First-principles data

Task: estimate the v2-sregTM result for the (100) surface of GdIr2Si2 (I4/mmm) (8.1 Å film) (remark: not the ground state).
Answer: magnetization M 1.43 μ_B/atom

Q: What does HSE give for the In(Hf) defect in HfSi2 (hafnium silicide) (C2/c, #15) (1 out of 10)?
A: The electronic density of states near the Fermi level (within about 0.4 eV) is 0.236 states/eV per atom.

Q: What does r²SCAN give for the neutral Sn(i) defect in La12AlSn3 intermetallic (P4/mmm, #123) (32-atom supercell)?
A: The electronic density of states near the Fermi level (within about 0.4 eV) is 1.044 states/eV per atom.

Task: estimate the MACE-MPA-0 (machine-learned potential) result for Mg2CdZnO4 (P3m1).
Answer: isotropic shear modulus μ (Hill approximation) 32.39 GPa, Young's modulus (Voigt–Reuss–Hill average) 88.21 GPa, second-order elastic constant C11 150.2 GPa, second-order elastic constant C12 81.18 GPa, second-order elastic constant C13 82.49 GPa and second-order elastic constant C33 165.7 GPa

Task: estimate the r2SCAN+SOC result for the neutral V(Ag) defect (site 1 of 3) in Ba6Ag5Ga intermetallic (C2/m, #12) (24-atom supercell).
Answer: electronic density of states near the Fermi level (within about 0.4 eV) 0.791 states/eV per atom

Q: What does HSE12s+SOC give for CdHgOSe(100) (Pca2_1, #29) (t_film = 6.7 Å) (remark: doubtful: this k-mesh is coarse for a metal)?
A: The electron affinity is 4.53 eV.

Q: What does GGA-PBEsol give for the neutral Sn(Si) defect in SnGe2Si3N8 (R-3m, #166) (vs. pure elements, 28 atoms/cell)?
A: The formation energy E_f is 4.31 eV.

Task: estimate the GGA-PBEsol result for Sc5Sb4S (I4/mmm, #139).
Answer: incompressibility 75 GPa

Task: estimate the r2SCAN+rVV10 result for SrNiSn2Ge (strontium nickel tin germanide) (I4mm, #107).
Answer: electronic density of states near the Fermi level (within about 0.4 eV) 0.309 states/eV per atom

Task: estimate the PBEsol+SOC result for a (001) slab of Ce2Ni2Sn intermetallic (Immm, #71) (t_film = 7.7 Å).
Answer: E_surf 1.35 J m-2

Q: What does PET-MAD-S 1.6 (machine-learned potential) give for SrH4N2(001) (I4_1/amd, #141) (t_film = 10.9 Å)?
A: The E_surf is 0.41 J m-2.

Q: What does GGA-PBEsol give for Cd4TeSe3 (P-43m, #215)?
A: The volume per atom is 29.4 Å³/atom.

Q: What does HSE give for Co2Pd2Ni5 intermetallic (C2/m, #12)?
A: The electronic density of states near the Fermi level (within about 0.2 eV) is 0.363 states/eV per atom, the degree of spin polarisation around EF is -44.25 % and the largest atomic spin magnetic moment is 2.263 μB.

Q: What does r²SCAN give for a (100) slab of Zr2VN2 (zirconium vanadium nitride) (C2/m, #12) (t_film = 9.0 Å) (remark: doubtful: differences from other cells or methods may come from unequal k-meshes, smearings or other settings)?
A: The largest atomic spin magnetic moment is 1.839 μB.

Q: What does HSE give for Hg2ZnSTe2(100) (I-4m2, #119) (t_film = 10.9 Å)?
A: The electron affinity is 4.21 eV.

Task: estimate the r²SCAN result for a (010) slab of RbInP (rubidium indium phosphide) (C2/m, #12) (t_film = 4.2 Å).
Answer: E_surf 0.46 J m-2

Task: estimate the HSE result for Cd4HgSTe4 (R3m, #160).
Answer: ΔHf -0.54 eV atom⁻¹

Task: estimate the GGA-PBEsol result for NiTe (nickel telluride) (R3m, #160).
Answer: electronic density of states near the Fermi level (within about 0.4 eV) 0.542 states/eV per atom

Task: estimate the GGA-PBEsol result for La3Al4Sn2 intermetallic (C2/m, #12).
Answer: electronic density of states near the Fermi level (within about 0.4 eV) 0.409 states/eV per atom

Task: estimate the r²SCAN result for MgCrO3 (R-3).
Answer: a-axis length 4.976 angstrom, unit-cell edge length c 13.67 angstrom, calculated density 4.225 g cm⁻³, average nearest-neighbor distance ⟨dNN⟩ 1.914 angstrom and shortest interatomic distance 1.884 angstrom

Q: What does r2SCANh give for Al substituting for Cd in CdCr2S4 (I41/amd) (1 in 4) (remark: doubtful: the moment doesn't fit the electron count, so bands are partly filled on this k-mesh)?
A: The calculated widest band gap in the vicinity of the Fermi level is 1.415 eV, the calculated ε(lowest unoccupied) − ε(highest occupied) is 0.000 eV, the total spin magnetic moment of the cell is 24.5 μB and the largest atomic spin magnetic moment is 3.187 μB.
In the lab, undoped CdCr2S4 (spinel, Fd-3m) shows an optical gap of 1.6 eV (298 K).

Q: What does HSE give for a neutral Mg-on-Rh antisite (site 4 of 4) in Mg3LaRh8 (Cm) (36-atom cell, from the pure elements) (remark: doubtful: it includes the strain energy of another functional's geometry)?
A: The formation energy E_f is -0.24 eV.

Task: estimate the BEEF-vdW result for a (11-20) slab of HfTi3Bi2P2 (hafnium titanium bismuth phosphide) (P3m1, #156) (t_film = 5.5 Å).
Answer: calculated bandgap 0.00 eV

Q: What does N12 give for a (101) slab of FeRh3Al2 intermetallic (P4/mmm, #123) (t_film = 5.6 Å)?
A: The electronic density of states near the Fermi level (within about 0.2 eV) is 0.682 states/eV per atom, the degree of spin polarisation around EF is -36.35 % and the largest atomic spin magnetic moment is 3.036 μB.